First-principles data

When the V_Mg^× defect (14-fold site) in Mg5GaSn (P4/mmm) (28-atom supercell, elemental reference states) is calculated with r2SCAN, the formation energy E_f is -0.15 eV. We ran MACE-MPA-0 (machine-learned potential) on the V_Ag^× defect (next to 9 Ag and 3 Al) in Ag2Cu5Al5 (P3m1) (48-atom supercell, elemental reference states) and found that its formation energy E_f is 0.44 eV. We ran mBEEF on a neutral K interstitial in Rb4KH5 (R-3m) (40-atom cell, from the pure elements) (remark: doubtful: it includes the strain energy of another functional's geometry) and found that its formation energy E_f is 3.12 eV. When the H_i^× defect in Ta3TiC3Si (Cm) (24-atom supercell, elemental reference states) is calculated with PBEsol, the formation energy E_f is 0.00 eV.